1. CaCl2 (space group P42/mnm): DFT-PBE lowest optical phonon at the zone centre (negative if imaginary) 16.91 cm⁻¹, mean electronic relative permittivity 2.737, long-wavelength refractive index (mean over directions) 1.654, birefringence (extraordinary less ordinary index) 0.030 [experiment: CaCl2 (Pnnm): refractive index 1.52 (at 589 nm, 298 K)]
2. NbV2O6 (space group P-3m1): PBE+U spin polarisation near the Fermi level 98.09 %, largest spin moment on one atom 1.688 μB